First-principles data

Task: estimate the GGA-PBEsol result for SrNbO3 [Pnma] (r2SCAN structure, axes a < c < b).
Answer: resistivity–mean free path product for transport along a, constant-λ approximation 14.7 ×10⁻¹⁶ Ω m², (ρ₀λ)_b, constant mean free path 14.9 ×10⁻¹⁶ Ω m², (ρ₀λ)_c, constant mean free path 14.9 ×10⁻¹⁶ Ω m² and resistivity times electron mean free path (same λ for all states, from the directional mean of the conductivity) 14.8 ×10⁻¹⁶ Ω m²